DFT results

When MnPdNiGa(100) (I-4m2) (5.7 Å thick layer) is calculated with r2SCAN+rVV10, the surface formation energy is 1.94 J/m².

We ran DFT (LDA) on a sheet of OsO2Cl2 (I4/mmm) (3 layers) (remark: doubtful) and found that its density of states within about 0.2 eV of the Fermi energy is 0.994 states/eV per atom and its maximum local spin moment is 0.000 μ_B.

When the neutral Cᵢ defect in LaCoC (P4₂/mmc) (calculated in a cell of 24 atoms) is calculated with rMGGAC, the density of states within about 0.4 eV of the Fermi energy is 0.573 states/eV per atom.

When BaFeRhAs₂(100) (I-4m2) (4.0 Å thick layer) is calculated with HSE12, the calculated VBM–CBM gap is 0.00 eV.